gaseous IrMe2⁺, triplet, cation of: dimethyliridium
functional: ωB97X-D3(BJ)
Ir-C distance (center to ligand): 1.990 Å
C-Ir-C angle: 107 degrees

a-Si3N4 slab terminated by NH2 (4.3 nm⁻²) and NH (4.3 nm⁻²), TiCl4 adsorbed on a full inhibitor layer of acetic acid (bound by AcOH + NH2* → C2H3O2* + NH3; 4.3 per nm²), less one molecule per cell,, slab cell with a surface area of 1.16 nm²
functional: HSE06-D3(BJ)//r2SCAN+rVV10
remark: not checked against measurements; one patch of a glass that a learned potential made; the slab has a lower form
molecular adsorption energy (negative if bound): -1.53 eV

hexafluorobutadiene adsorbed on Ru(0001), with a full layer of H in fcc hollows, intact molecule, surface coverage 0.99 nm^-2
functional: r2SCAN+rVV10
remark: at best metastable, as a reacted form is lower in r2SCAN+rVV10
deformation energy of the surface: 0.00 eV
deformation energy of the adsorbate: 0.06 eV
interaction energy of the deformed adsorbate and surface: -0.66 eV
nonlocal dispersion term of the adsorption energy: -0.48 eV

pristine AlN (10-10) facet, N atom (in C2H6N; bonded to 2 C, and to Al of the surface) of the adsorbed product of the step Hf(NMe2)4 → Hf(NMe2)3* + NMe2*, θ = 1.08 nm⁻²
functional: r2SCAN+rVV10
remark: the product may have lower forms
shortest bond length N-C: 1.44 Å
longest bond length N-C: 1.47 Å
bond length N-Al (to the surface): 1.89 Å
height above the adsorbate-free surface's top heavy atom: 1.9 Å

low-density amorphous InGaZnO4 (4.75 g/cm³), In atom (bonded to 4 O and 1 H; to 5 O without the defect; 1.84 Å from the defect) at an O vacancy holding two H (charge 0; as two H on metals; the missing O was bonded to 2 In and 1 Zn; nearest metals In at 2.1 Å, In at 2.5 Å, Zn at 2.5 Å, Zn at 2.6 Å and Zn at 3.7 Å)
functional: LAK on r2SCAN geometries
remark: such values missed their lab check, which had only other elements; a learned potential made the glass
quadrupole coupling C_Q of ¹¹⁵In: -270 MHz

isolated Cs atom on a suspended pristine 1H-MoTe2 monolayer
functional: HSE06+rVV10 on r2SCAN+rVV10 geometries
remark: not checked against measurements
barrier to pass through the sheet from where it lands: 6.67 eV
barrier to pass through the sheet from its deepest site: 6.71 eV

cation–anion codoped Pca2₁ HfO2 (Al on 12.5% of cation sites, F on 6.25% of anion sites), σ = 0, Hf28Al4O60F4 SQS (one configuration), monodomain, direction 1 = longest axis, direction 3 = +P defined from the fluorite structure
functional: r2SCAN+rVV10
remark: not checked against measurements; a more distorted form of the stress-free polar phase is lower
piezoelectric constant d33,f of a clamped film (along c): -4.30 pm/V

cubic In3AlAs4 in P-43m, no. 215, nitrogen at an interstitial site, ordered alloy
functional: r2SCAN+rVV10
remark: a lower state may be missing
unpaired electrons (charge +1): 0.0
unpaired electrons (charge 0): 1
unpaired electrons (charge -1): 0.0

amorphous SiO2 surface bearing 4.1 OH groups per nm², reaction C4H12NOSi* + H* → C4H13NOSi at a full inhibitor layer of bis(dimethylamino)dimethylsilane (bound by SiMe2(NMe2)2 + H* → SiC4H12N* + C2H7N; 2.1 per nm²), slab cell with a surface area of 1.45 nm²
functional: rev-vdW-DF2//r2SCAN+rVV10
remark: r2SCAN+rVV10 missed its lab check on layers' densities and losses; one patch of a glass that a learned potential made; the adsorbed product is no minimum; the slab has a lower form
reaction energy (to the adsorbed products): 1.65 eV
desorption energy of the gaseous product: 0.49 eV

H-terminated Ge(110), reaction H* + H* → H2(g) (recombinative desorption) at two top atoms that surface each other across a trough (Ge-H and Sn-H), lateral cell area of 1.36 nm²
functional: RPBE//r2SCAN+rVV10
remark: not checked against measurements
reaction energy (to the separated products): 0.75 eV
reaction energy (to the adsorbed products, before desorption): 0.78 eV
desorption energy of the gaseous product: -0.03 eV

fcc Ir(111)/Ir(111) interface with 3.5 × 10¹⁴ N atoms/cm² between the two sides, stack given from the bottom upwards, close-packed rows parallel, two leads in alignment
functional: LAK + Landauer transport
remark: the same calculation in r2SCAN missed its lab check on sharp joins of pure metals; an idealized interface
specific resistance: 0.278 fΩ m²
mean electron reflection probability: 34.0 %
Landauer conductance per area: 1.227 ×10¹⁵ S/m²

P_Ni at the Σ5 (310)[001] STGB of CsCl-type NiAl, 0.78 nm² per solute atom
functional: RPBE
remark: not checked against measurements; the solute relaxes over 1 Å off that site
segregation energy from a substitutional site in bulk NiAl (negative if bound) (most stable site): -1.79 eV

otherwise H-covered Si(001)-2×1, band of the rock of GeH3 bonded to Ge (2 modes per cell) at the reacting site after the step GeH4(g) → GeH3* + H* (at the two atoms of one dimer (bare Si and bare Ge)), 2.4 nm² cell
functional: rev-vdW-DF2
remark: the product may have lower forms
harmonic wavenumber (intensity-weighted mean): 442 cm-1

bare WC(0001), ending in W, reaction SiMe3(NMe2) → SiC4H12N* + CH3* (SiMe3(NMe2) = (dimethylamino)trimethylsilane), slab cell with a surface area of 0.88 nm²
functional: r2SCAN+rVV10
remark: this method missed its lab check on barriers
transition-state energy (relative to the separated reactants): -0.71 eV

In2O3 (Ia-3) with Al on 6.25% of the In sites (1.9×10²¹ cm⁻³), periodic array of neutral dopants, site beside 6 O, at the undoped r2SCAN lattice, site symmetry -3, no spin-orbit coupling
functional: HSE06 on r2SCAN geometries
remark: not checked against measurements; another form is close in energy, and other methods may prefer it
shift of the valence band edge on doping (aligned at the host's cores): 0.050 eV
spectral weight kept by the valence band edge: 88 %
share of the valence band edge on Al: 0.1 %
shift of the conduction band edge on doping (aligned at the host's cores): 0.053 eV
spectral weight kept by the conduction band edge: 100 %
share of the conduction band edge on Al: 1.7 %

t-ZrO2, tantalum at an interstitial site
functional: DD-RSH-CAM
remark: a lower state may be missing; spin-orbit coupling matters here, and is left out; less sure for a partly filled d or f shell; this method missed its lab check
transition level above valence band (+3/+1): 4.45 eV
transition level below conduction band (+3/+1): 2.22 eV